## GdTaO$_4$(001) (P2/c)/GeF$_2$(100) (P2$_1$2$_1$2$_1$) junction
r2SCAN+rVV10 with HSE06 band edges results
remark: 4f levels left out
valence band discontinuity ΔE$_v$ (positive if higher in GdTaO$_4$): -1.39 eV
conduction band discontinuity ΔE$_c$ (positive if higher in GdTaO$_4$): -0.93 eV

## CuBSe$_2$(101) (I$\bar{4}$2d)/ZrO$_2$(100) (P4$_2$/nmc) junction
r2SCAN+rVV10 with HSE06 band edges results
valence band discontinuity ΔE$_v$ (positive if higher in CuBSe$_2$): 2.96 eV
conduction band discontinuity ΔE$_c$ (positive if higher in CuBSe$_2$): -0.39 eV

## P4/nmm BaHCl(101) on P-4m2 Ga2AsP(100) [zincblende (110)]
r2SCAN+rVV10 with HSE06 band edges results
valence band discontinuity ΔE$_v$ (positive if higher in BaHCl): -2.78 eV
conduction band discontinuity ΔE$_c$ (positive if higher in BaHCl): -0.11 eV

## Ag$_2$ZnSiS$_4$(010) (Pc)/Na$_3$As(10$\bar{1}$1) (P6$_3$/mmc) junction
r2SCAN+rVV10 with HSE06 band edges results
valence band discontinuity ΔE$_v$ (positive if higher in Ag$_2$ZnSiS$_4$): -1.43 eV
conduction band discontinuity ΔE$_c$ (positive if higher in Ag$_2$ZnSiS$_4$): 0.83 eV